Cs3K3Br2ClI3 in Cm; r²SCAN; ε(0) 5.3
Na4HF3 in Pm-3m; PBEsol; ε(0) 6.1